Calculated properties

## tantalum niobium phosphide Ta2NbP3 [P-6, hexagonal]
PET-OMat-S (machine-learned potential) results
lowest optical-branch frequency at the BZ center (negative for an imaginary mode): 17.10 cm-1

## Li3Ga [Fm-3m]
GGA-PBEsol results
lowest optical-branch frequency at the BZ center (negative for an imaginary mode): 207.0 cm-1

## mercury sulfide HgS [P63mc, hexagonal]
GGA-PBEsol results
lowest optical-branch frequency at the BZ center (negative for an imaginary mode): 22.44 cm-1

## titanium lead oxide TiPb2O6 [C222, orthorhombic]
r²SCAN results
lowest optical-branch frequency at the BZ center (negative for an imaginary mode): -73.32 cm-1

## lead strontium tin oxide PbSrSn2O6 [P4/mmm, tetragonal]
GGA-PBEsol results
lowest optical-branch frequency at the BZ center (negative for an imaginary mode): -90.44 cm-1
mean high-frequency relative permittivity: 5.154
long-wavelength refractive index n∞ averaged over polarisation directions: 2.270
linear birefringence (e-ray index minus o-ray index): -0.044

## GaBAsSb [R3m, rhombohedral]
MACE-MPA-0 (machine-learned potential) results
lowest optical-branch frequency at the BZ center (negative for an imaginary mode): 45.59 cm-1

## calcium hafnium tin oxide Ca2HfSnO6 [P4/mmm, tetragonal]
MACE-MPA-0 (machine-learned potential) results
lowest optical-branch frequency at the BZ center (negative for an imaginary mode): -148.7 cm-1

## AgCu2Sn intermetallic [P4/mmm, tetragonal]
LDA results
lowest optical-branch frequency at the BZ center (negative for an imaginary mode): 42.02 cm-1

## silver aluminum telluride AgAlTe2 [P-3m1, trigonal], +3% (0001) biaxial strain, out-of-plane dimension fixed
PET-OMat-S (machine-learned potential) results
lowest optical-branch frequency at the BZ center (negative for an imaginary mode): 30.22 cm-1

## HfAu2 intermetallic [I4/mmm, tetragonal], pressure: 4 GPa
MACE-MPA-0 (machine-learned potential) results
lowest optical-branch frequency at the BZ center (negative for an imaginary mode): 105.1 cm-1

## TlI [Fm-3m], +0.5% biaxial strain in the (001) plane
GGA-PBE results
lowest optical-branch frequency at the BZ center (negative for an imaginary mode): 38.73 cm-1
mean high-frequency relative permittivity: 5.452
lab value: unstrained TlI (Cmcm): electronic permittivity = 7.7 (square of refractive index, labelled sodium D line)

## platinum sulfide PtS [P42/mmc, tetragonal], biaxially strained by +0.5% in the (100) plane
GFN1-xTB (tight binding) results
lowest optical-branch frequency at the BZ center (negative for an imaginary mode): 75.66 cm-1

## MgSiP2 [P3m1, trigonal]
PET-OMat-S (machine-learned potential) results
lowest optical-branch frequency at the BZ center (negative for an imaginary mode): 91.33 cm-1

## nickeline (NiAs), pressure: 10 GPa
GGA-PBE results
lowest optical-branch frequency at the BZ center (negative for an imaginary mode): 137.2 cm-1

## niobium zirconium titanium nitride Nb2ZrTi2N5 [Cm, monoclinic]
PET-OMat-S (machine-learned potential) results
lowest optical-branch frequency at the BZ center (negative for an imaginary mode): 74.01 cm-1

## ordered AlP0.75As0.25 [Pm, monoclinic]
GGA-PBEsol results
lowest optical-branch frequency at the BZ center (negative for an imaginary mode): 79.86 cm-1
mean high-frequency relative permittivity: 8.714
long-wavelength refractive index n∞ averaged over polarisation directions: 2.952

## GaBP2 [R3m, rhombohedral], -4.5% (0001) biaxial strain, out-of-plane dimension fixed
r²SCAN results
lowest optical-branch frequency at the BZ center (negative for an imaginary mode): 132.5 cm-1

## strontium lead oxide SrPbO2 [Pma2, orthorhombic]
MACE-MPA-0 (machine-learned potential) results
lowest optical-branch frequency at the BZ center (negative for an imaginary mode): -123.5 cm-1

## TiSiO4 [Cmmm, orthorhombic]
LDA results
lowest optical-branch frequency at the BZ center (negative for an imaginary mode): 124.5 cm-1

## strontium vanadium sulfide SrVS3 [P63/mmc, hexagonal]
MACE-MPA-0 (machine-learned potential) results
lowest optical-branch frequency at the BZ center (negative for an imaginary mode): -118.8 cm-1

## strontium magnesium niobium oxide Sr3MgNb2O9 [P-3m1, trigonal], at the lattice parameters of Ba3MgNb2O9
SevenNet-l3i5 (machine-learned potential) results
lowest optical-branch frequency at the BZ center (negative for an imaginary mode): -61.24 cm-1

## inverse perovskite Ti3AlN, pressure: 6 GPa
PBEsol+U results
lowest optical-branch frequency at the BZ center (negative for an imaginary mode): 175.3 cm-1

## ordered Sn0.5Si0.5O2 [Pc, monoclinic]
GGA-PBEsol results
lowest optical-branch frequency at the BZ center (negative for an imaginary mode): 57.75 cm-1

## wurtzite ZnTe [P63mc]
GGA-PBE results
lowest optical-branch frequency at the BZ center (negative for an imaginary mode): 43.03 cm-1

## TiW intermetallic [Cmmm, orthorhombic], biaxially strained by -3% in the (001) plane
MACE-MPA-0 (machine-learned potential) results
lowest optical-branch frequency at the BZ center (negative for an imaginary mode): 138.7 cm-1

## Sr2AlTaO6 [R-3]
GGA-PBEsol results
lowest optical-branch frequency at the BZ center (negative for an imaginary mode): -39.53 cm-1
mean high-frequency relative permittivity: 4.405
long-wavelength refractive index n∞ averaged over polarisation directions: 2.099
linear birefringence (e-ray index minus o-ray index): 0.000

## matlockite (PbFCl) [P4/nmm], -4.5% uniaxial strain along [001], other dimensions held
GGA-PBEsol results
lowest optical-branch frequency at the BZ center (negative for an imaginary mode): 53.09 cm-1
mean high-frequency relative permittivity: 4.920
long-wavelength refractive index n∞ averaged over polarisation directions: 2.218
linear birefringence (e-ray index minus o-ray index): -0.109
lab value: unstrained PbFCl (matlockite, P4/nmm): refractive index = 2.1 (at 589 nm)

## Sn2AsBr [Amm2, orthorhombic]
rVV10 results
lowest optical-branch frequency at the BZ center (negative for an imaginary mode): -66.09 cm-1

## ordered Ge0.5Si0.5O2 [P2, monoclinic], at the lattice parameters of SnSiO4
r²SCAN results
lowest optical-branch frequency at the BZ center (negative for an imaginary mode): 59.42 cm-1
mean high-frequency relative permittivity: 2.590
long-wavelength refractive index n∞ averaged over polarisation directions: 1.609

## TlAlSSe [R3m, rhombohedral], biaxially strained by +1.5% in the (0001) plane
PET-OMat-S (machine-learned potential) results
lowest optical-branch frequency at the BZ center (negative for an imaginary mode): 39.79 cm-1

## magnesium zinc oxide Mg5Zn2O7 [C2/m, monoclinic]
MACE-MPA-0+D3(BJ) (machine-learned potential) results
lowest optical-branch frequency at the BZ center (negative for an imaginary mode): 128.4 cm-1

## In3GaSbP3 [R3m], -1.5% biaxial strain in the (0001) plane, other dimensions held
GGA-PBE results
lowest optical-branch frequency at the BZ center (negative for an imaginary mode): 52.29 cm-1